First-principles data

When GaAl2 [P-3m1] is calculated with vdW-DF2 (remark: doubtful: the k-mesh, or the interpolation on it, may be too coarse), the near-Fermi-level density of states (DOS, window half-width ≈ 0.2 eV) is 0.385 states/eV per atom.
We ran PBE on LaZnPO [P4/nmm] (+0.5% biaxial strain in the (100) plane) (remark: without LO-TO splitting) and found that its highest optical phonon frequency at Γ is 434 1/cm.
When PdCrO2 [C2/m] (+1.5% uniaxial strain along [010]) is calculated with LDA (remark: doubtful: the average over energy may be far from the value at the Fermi level itself, and can even change the other way), the near-Fermi-level density of states (DOS, window half-width ≈ 0.4 eV) is 0.387 states/eV per atom.
We ran r2SCAN+D3(BJ) on HfTiS4 [P-3m1] (+1% biaxial strain in the (0001) plane) (remark: without LO-TO splitting) and found that its highest optical phonon frequency at Γ is 358 1/cm.